DFT results

the gas-phase reaction Hf(CH3)2Cp2 → Hf(cyclo[CCHCHCHCH])(CH3)Cp + CH4 was studied in PBE0-D3(BJ) (remark: not checked against measurements), where its heat of reaction, ΔH, at 298 K equals 224.3 kJ mol⁻¹ and its ΔS_reaction (T = 298 K, P = 1 bar) equals 152 J/(mol K).